Formula  Case  Method  Remark  Result
amorphous indium-gallium oxide (1:1 In:Ga)  O atom (bonded to 1 In and 2 Ga; 2.75 Å from the defect) at interstitial H (charge -1; as H on metal; nearest metals Ga at 1.5 Å, Ga at 2.6 Å, Ga at 2.9 Å, In at 2.9 Å and Ga at 3.0 Å)  LAK on r²SCAN geometries  such values missed their lab check; a learned potential made the glass; usually not the lowest form at this charge; includes a lasting rearrangement of the glass  quadrupole coupling C_Q of ¹⁷O 5.75 MHz
a-In–Ga–Zn–O with cation ratio In:Ga:Zn = 3:2:1  O atom (bonded to 1 In and 2 Ga; 2.78 Å from the defect) at an O vacancy holding two H (charge 0; as two H on metals; the missing O was bonded to 2 In and 2 Ga; nearest metals Ga at 1.6 Å, Ga at 1.9 Å, In at 2.9 Å, In at 3.4 Å and In at 3.5 Å)  LAK on r²SCAN geometries  such values missed their lab check; a learned potential made the glass; includes a lasting rearrangement of the glass  quadrupole coupling C_Q of ¹⁷O 4.11 MHz
amorphous In-Ga-Zn oxide (In:Ga:Zn = 2:3:1)  O atom (bonded to 3 In; 3.62 Å from the defect) at interstitial H (charge -1; as a hydroxyl; nearest metals In at 2.6 Å, Ga at 2.8 Å, In at 2.9 Å, Ga at 3.0 Å and In at 3.1 Å)  HSE06 on r²SCAN geometries  such values missed their lab check; a learned potential made the glass; metals trap two of the electrons, and in HSE06 such forms are almost never as stable as charge +1; includes a lasting rearrangement of the glass  quadrupole coupling C_Q of ¹⁷O 5.59 MHz
amorphous indium-gallium oxide (1:5 In:Ga)  O atom (of a hydroxyl; neighbours Ga at 1.87 Å (which has 5 O), In at 2.19 Å (6 O); H at 1.040 Å; 1.04 Å from the defect) at interstitial H (charge +1; as a hydroxyl; nearest metals Ga at 2.3 Å, Ga at 2.5 Å, In at 2.5 Å, Ga at 2.6 Å and Ga at 3.0 Å)  HSE06 on r²SCAN geometries  such values missed their lab check; a learned potential made the glass; the sign means little, as η is near 1  quadrupole coupling C_Q of ¹⁷O -3.21 MHz; field-gradient asymmetry η 0.90
amorphous gallium-zinc oxide (1:1 Ga:Zn)  O atom (bonded to 2 Ga and 1 Zn; 3.97 Å from the defect) at an O vacancy holding one H (charge -1; as H on metal; the missing O was bonded to 2 Ga and 1 Zn; nearest metals Ga at 1.2 Å, Ga at 1.8 Å, Zn at 2.1 Å, Ga at 3.4 Å and Ga at 3.7 Å)  r2SCAN meta-GGA  such values missed their lab check; a learned potential made the glass; metals trap two of the electrons  quadrupole coupling C_Q of ¹⁷O 5.72 MHz; field-gradient asymmetry η 0.09
a-In–Ga–Zn–O with cation ratio In:Ga:Zn = 2:1:3  O atom (bonded to 2 In, 1 Ga and 1 Zn; to 1 In, 1 Ga and 1 Zn without the defect; 3.43 Å from the defect) at an O vacancy (charge +2; the missing O was bonded to 2 Ga and 2 Zn; nearest metals Ga at 2.1 Å, Zn at 2.2 Å, Zn at 2.4 Å, Ga at 2.4 Å and Zn at 3.2 Å)  r2SCAN meta-GGA  such values missed their lab check; a learned potential made the glass  quadrupole coupling C_Q of ¹⁷O 3.37 MHz; field-gradient asymmetry η 0.65
amorphous In-Zn oxide (In:Zn = 1:2)  O atom (bonded to 4 Zn; 3.39 Å from the defect) at interstitial H (charge -1; as a hydroxyl; nearest metals Zn at 2.4 Å, Zn at 2.5 Å, Zn at 2.5 Å, Zn at 2.5 Å and In at 3.1 Å)  HSE06 on r²SCAN geometries  such values missed their lab check; a learned potential made the glass; it may ionize in a larger cell; metals trap two of the electrons, and in HSE06 such forms are almost never as stable as charge +1; includes a lasting rearrangement of the glass  quadrupole coupling C_Q of ¹⁷O 1.31 MHz
amorphous indium-zinc oxide (2:1 In:Zn)  O atom (bonded to 2 In and 2 Zn; 3.87 Å from the defect) at interstitial H (charge +1; as a hydroxyl; nearest metals Zn at 2.3 Å, In at 2.6 Å, In at 2.7 Å, In at 2.8 Å and In at 3.0 Å)  LAK on r²SCAN geometries  such values missed their lab check; a learned potential made the glass  quadrupole coupling C_Q of ¹⁷O 1.44 MHz